Calculated properties

Calculations on the (010) surface of Ga3NP2 (Imm2, #44) (5.5 Å film) with DFT-LDA (remark: doubtful: it includes the strain energy of another functional's geometry) yield a surface energy of 1.19 J/m2.